Simulation summary

## tantalum carbide, (001) slab, thickness of about 11 Å, with substitution of the outermost Ta by Nb
r2SCAN results
mean density of states in a window of roughly ±0.2 eV centred on EF: 0.314 states/eV per atom

## cubic lanthanum monoxide(110) surface [Fm3̄m], 7.2 Å slab
PBE+D3 results
mean density of states in a window of roughly ±0.2 eV centred on EF: 0.724 states/eV per atom

## germanium-IV
PBEsol results
mean density of states in a window of roughly ±0.2 eV centred on EF: 0.205 states/eV per atom

## cobalt aluminide, (110) slab, thickness of about 10 Å, with substitution of the outermost Al by Ti
PBE results
mean density of states in a window of roughly ±0.2 eV centred on EF: 0.973 states/eV per atom